First-principles data

When a Nb substitutional on Sc (Nb_Sc) in C-type Sc₂O₃ (on the 8a site with 6 O neighbours at a mean 2.12 Å) is calculated with HSE06, the E_ZPL (hole capture, initial charge +1) is 3.57 eV, the structural relaxation energy after a defect of charge +1 captures a hole is 1.09 eV, the average phonon energy ⟨ħω⟩ for hole trapping at a defect of charge +1 is 76 meV, the lower limit of the Huang-Rhys parameter for hole capture at q = +1 is 14.3, the classical NMP hole-capture barrier (initial charge state +1) is 1.41 eV and the emission peak energy for radiative hole capture in charge state +1 is 2.48 eV.

When the Sr–Hf complex (Sr_La–Hf_Al) in rhombohedral perovskite LaAlO₃ (in its lowest form at each charge) is calculated with DD-r²SCAN (remark: rough, as the host's stress is far from linear; the supercell may bias an open shell's anisotropy; not checked against measurements), the lowest eigenvalue of the elastic dipole tensor in charge state +2, with the Fermi level at the VBM (positive for lattice expansion) is 17.6 eV, the middle eigenvalue of the elastic dipole tensor, charge state +2, EF at the valence band maximum (positive for lattice expansion) is 23.6 eV and the largest principal value of the elastic dipole tensor in charge state +2 with the Fermi level at the VBM (positive for lattice expansion) is 28.9 eV.

We ran r²SCAN on PBEsol geometries on interstitial O at the 1/2⟨110⟩ edge dislocation in Ag (Fm-3m) (Burgers vector 1/2⟨110⟩, line along ⟨112⟩, glide plane (111), one defect per 9.9 Å of line) (remark: this method missed its lab check) and found that its defect–dislocation interaction energy, with attraction counted as positive is 0.39 eV.

We ran r²SCAN+rVV10 on the reaction O-SiH2Me* + O3 → O-SiH2(OOOMe)* (oxidant's insertion; following O-H* + SiH3Me → O-SiH2Me* + H2; the grafted Si is bonded to one O of the surface) on low-cristobalite SiO₂(101) with 4.9 single silanol groups per square nanometre (1.63 nm² cell) and found that its QTAIM (Bader) charge of the reacting Si atom at the transition state is 2.98 e and its QTAIM (Bader) charge of the reacting C atom at the transition state is -0.41 e.

We ran r²SCAN on an O atom (bonded to 1 In and 3 Zn; 3.63 Å from the defect) at an O vacancy (charge 0; the missing O was bonded to 1 In, 1 Ga and 2 Zn; nearest metals Zn at 1.8 Å, In at 1.9 Å, Zn at 1.9 Å, Ga at 2.5 Å and Zn at 3.4 Å) in amorphous oxide with a metal composition of In:Ga:Zn = 1:1:2 (remark: such values missed their lab check; a learned potential made the glass) and found that its ¹⁷O quadrupolar coupling constant C_Q is 3.86 MHz and its electric field gradient asymmetry parameter is 0.19.

When the band of the symmetric Al-F stretch of F bonded to two Al (mixed with the skeletal bend at Al bonded to three F and three O; one mode per cell) on fluorinated α-Al2O3(0001), with 15.3 bridging F per nm² (1.4 nm² cell) is calculated with r²SCAN+rVV10, the mean bond length ⟨r⟩ of the stretching bonds is 1.780 angstrom and the longitudinal Cartesian force constant between the bonded atoms is 11.1 eV/Å².

When the reactant complex of the gas-phase ligand exchange SiH2(CH3)2 + BH3 → SiH3CH3 + BH2CH3 (singlet) is calculated with ωB97X-D3(BJ), the r_Si–C (bond cleaved in the reaction) is 1.86 angstrom, the Si-C Mayer bond order (bond broken by the reaction) is 1.16, the r_B–H (bond cleaved in the reaction) is 1.22 angstrom, the B-H Mayer bond order (bond broken by the reaction) is 0.71, the r(Si–H) for the bond made in the reaction is 2.00 angstrom and the Mayer bond order of the Si–H bond formed in the reaction is 0.22.

We ran r²SCAN on Be on B's site next to N on B's site in h-BN (P63/mmc) (at the measured lattice, charge +1) (remark: such values missed their lab check) and found that its initial-state N 1s core-level shift ΔEB with respect to the perfect crystal for the atom at 4.0 Å from the defect centre is 0.30 eV.

We ran r²SCAN on Ni solute in cubic Al (Fm-3m) (remark: this method missed its lab check on differences between solutes) and found that its Q_vac (equilibrium, from the most stable site) is 1.75 eV.

We ran r²SCAN+rVV10 on a w-Al₀.₆₇Sc₀.₃₃N(0001) capacitor (Pt(111) electrodes, shorted, V = 0) (8 cation planes thick, ordered alloy with zigzag chains of the rarer cation, fcc Pt strained to fit the film, abrupt single-domain model, with Mo in place of the metal of the electrode's first plane at its top interface, polarized toward the top interface, at the interface that the polarization points toward) (remark: not checked against measurements; an electrode reconstructed) and found that its d(outermost film cations–first electrode plane) is 2.60 angstrom, its buckling Δz of the first electrode plane is 0.23 angstrom, its net charge of the nearer electrode half by Bader partitioning, normalised to interface area is -2.20 e/nm², its mean Bader charge on the outermost nitrogen atoms of the film is -2.22 e and its maximum protrusion of film nitrogen beyond the film's outermost cations is -0.47 angstrom.

We ran HSE06 on V_O near the SiO₂/relaxed Si₀.₂₅Ge₀.₇₅(001) interface (1.5 Å into the amorphous SiO2 from interface 1, at a site bonded to 2 Si) (remark: one site in one model; one charge is only metastable; not converged with the cell's size; this method missed its lab check) and found that its (+2/0) charge transition level above the VBM of amorphous SiO₂ is 3.16 eV and its depth of the (+2/0) defect level below the conduction band edge of amorphous SiO₂ is 4.31 eV.

When a random distribution of interstitial carbon in cubic CoAl (Pm-3m) (6.1 per 100 lattice sites, begun with parallel moments, atoms at rest, averaged over directions, two spin channels in parallel) is calculated with PBEsol + Kubo-Greenwood (remark: not checked against measurements; spin mixing could raise it; functionals differ widely on it; not fully relaxed), the electrical resistivity in the T → 0 limit is 104 uOhm cm and the residual electrical resistivity normalized by defect concentration is 17 μΩ cm per % of sites.

We ran ωB97M-V//ωB97X-D3(BJ) on the gas-phase protolysis MoH2(EtCp)2 + N2H4 → MoH2(NH2NH)(EtCp) + EtCpH (EtCpH: 1-ethylcyclopentadiene) and found that its Eckart transmission coefficient for the highest-energy transition state at 100 °C is 2.4, its Eckart transmission coefficient for the highest-energy transition state at 200 °C is 1.7, its Eckart transmission coefficient for the highest-energy transition state at 300 °C is 1.4 and its Eckart transmission coefficient for the highest-energy transition state at 400 °C is 1.3.

We ran transition-state theory on ωB97M-V//r²SCAN+rVV10 on the reaction GeH4(g) + H* → GeH3* + H2(g) (exchange with a surface group; the molecule's Ge atom gives one of its own H atoms to the leaving group, and takes the surface's) at a surface Sn atom next to Ge on (2×1) phase of H-covered Ge(001) (2.56 nm² cell) (remark: not checked against measurements) and found that its log10 of the reaction rate per free site in s⁻¹ from the gas at 1 Torr and 300 °C is -12.6, its log10 of the reaction rate per free site in s⁻¹ from the gas at 1 Torr and 400 °C is -10.0, its log10 of the reaction rate per free site in s⁻¹ from the gas at 1 Torr and 500 °C is -8.0, its log10 of the surface reaction rate constant in s⁻¹, starting from the adsorbed state, at 300 °C is -5.6, its log10 of the surface reaction rate constant in s⁻¹, starting from the adsorbed state, at 400 °C is -2.7 and its log10 of the surface reaction rate constant in s⁻¹, starting from the adsorbed state, at 500 °C is -0.6.

When gaseous Cu(NH2)2 (name: diamidocopper) is calculated with binary-encounter-Bethe (BEB) theory on G0W0 levels//ωB97X-D3(BJ) (remark: not checked against measurements), the electron-impact total ionization cross section (TICS) at 10 eV is 0.209 Å², the electron-impact total ionization cross section (TICS) at 12 eV is 0.760 Å², the electron-impact total ionization cross section (TICS) at 15 eV is 1.82 Å², the electron-impact total ionization cross section (TICS) at 20 eV is 3.69 Å², the electron-impact total ionization cross section (TICS) at 30 eV is 6.31 Å² and the electron-impact total ionization cross section (TICS) at 50 eV is 8.74 Å².

We ran TASK on interstitial O near the SiO₂/4H-SiC interfaces on both polar faces (model 3) (5.6 Å into the 4H-SiC from interface 1, the Si face, (0001), of 4H-SiC against SiO2, bonded to 1 C + 2 Si at charge +2, bonded to 4 Si at charge -2) (remark: one site in one model; its depth differs with its charge; the same calculation in HSE06 missed its lab check) and found that its effective electron correlation energy, U_eff, of the defect in charge state +1 is 0.55 eV.

When an In atom (bonded to 6 O; 3.72 Å from the defect) at an O vacancy (charge 0; the missing O was bonded to 2 In and 2 Ga; nearest metals Ga at 1.7 Å, In at 1.9 Å, Ga at 2.6 Å, In at 2.7 Å and Ga at 3.6 Å) in amorphous oxide with a metal composition of In:Ga:Zn = 2:3:1 is calculated with r²SCAN (remark: such values missed their lab check, which had only other elements; a learned potential made the glass), the ¹¹⁵In quadrupolar coupling constant C_Q is -299 MHz and the electric field gradient asymmetry parameter is 0.64.

We ran DD-RSH-CAM on a Co substitutional on Ga (Co_Ga) in luzonite Ga₀.₇₅Al₀.₂₅As (an ordered alloy) (remark: a further charge may be stable; this method missed its lab check) and found that its most positive stable charge state is 0.00 e and its lower limit of the stable charge states is -1 e.

When a Ga atom (bonded to 5 O; 2.41 Å from the defect) at interstitial H (charge -1; as a hydroxyl; nearest metals Ga at 2.4 Å, Ga at 2.6 Å, Zn at 2.7 Å, Ga at 2.8 Å and In at 3.0 Å) in amorphous oxide with a metal composition of In:Ga:Zn = 1:4:1 is calculated with r²SCAN (remark: not checked against measurements; a learned potential made the glass; it may ionize in a larger cell; metals trap two of the electrons, and in HSE06 such forms are almost never as stable as charge +1; without the cell's charged background, about 0.2 eV higher per unit of positive charge; with the core hole its sign may differ), the initial-state ΔBE(Ga 1s) vs. the Ga mean in the defect-free film is 0.11 eV and the ΔEB(Ga 1s, initial state) with respect to the same site in the defect-free cell is -0.01 eV.

We ran PBE0-D3(BJ)/SMD//B3LYP-D4 on the aqueous cleavage of the Sn-O bond of Sn(CH3)(OH)2-OSn(OH)2CH3 (a cluster model of a tin-oxo resist) by HF2⁻ (3 further explicit waters, etchant at 1 mol/L, an alternative to the lowest path found, a path on which the metal first binds the new group) (remark: this method missed its lab check; the metal has fewer neighbors than in many solids, so may react far more easily than its film; the metal may hold too few waters; ωB97M-V's barriers on metals are below measured ones; forms with a further bridge, which can be much lower, were left out) and found that its maximum Gibbs energy rise from the reactants or any minimum to a later transition state at 25 °C is 28.0 kJ/mol.

When the N–S complex (Nᵢ–S_Si) in c-Si (charge 0, spin 1/2, about Cs symmetry, nucleus: Si with 4 Si at 2.36 to 2.37 Å, 5.91 Å from the atom with the most spin, mean of 2 alike) is calculated with PBEsol on HSE06 geometries (remark: the cell is far too small for this state), the net spin within the atom's Voronoi cell is 0.010 electrons.

We ran G0W0@ωB97X-D3(BJ)//ωB97X-D3(BJ) on gaseous CoCl2(NCMe) (name: (acetonitrile)dichlorocobalt) (remark: not checked against measurements) and found that its vertical ionization energy from occupied level 1 (counted from the HOMO, degenerate levels as one) is 9.7 eV, its vertical ionization energy from occupied level 2 (counted from the HOMO, degenerate levels as one) is 10.1 eV, its vertical ionization energy from occupied level 3 (counted from the HOMO, degenerate levels as one) is 10.3 eV, its vertical ionization energy from occupied level 4 (counted from the HOMO, degenerate levels as one) is 10.3 eV, its vertical ionization energy from occupied level 5 (counted from the HOMO, degenerate levels as one) is 10.8 eV and its vertical ionization energy from occupied level 6 (counted from the HOMO, degenerate levels as one) is 10.9 eV.

When the reaction Si2Cl6* → 2 SiCl3* on Ni-terminated δ-Ni2Si(100) (axes b < a < c) precovered with 3.8 Cl per nm² (1.05 nm² cell) is calculated with optB88-vdW//rev-vdW-DF2 (remark: the same calculation in rev-vdW-DF2 missed its lab check on clean surfaces' barriers; the barrier may be too high, as the path starts above the reactants' lowest state; the surface itself rearranges; the layer rearranges into a higher form than its reference, and a lower one may exist; any barrier to entering the layer is left out; only an estimate, as no saddle converged), the transition-state energy relative to the gas-phase reactant is -0.82 eV.

We ran r²SCAN on F on O's site next to F on O's site in α-quartz GeO2 (P3121) (charge 0) (remark: such values missed their lab check) and found that its initial-state O 1s core-level shift ΔEB with respect to the perfect crystal for the atom at 4.3 Å from the defect centre is -0.10 eV, its initial-state Ge 2p core-level shift ΔEB with respect to the perfect crystal for the atom at 4.5 Å from the defect centre is -0.06 eV and its initial-state O 1s core-level binding-energy shift relative to the perfect crystal, averaged over 2 atoms 4.8 Å from the defect center is 0.28 eV.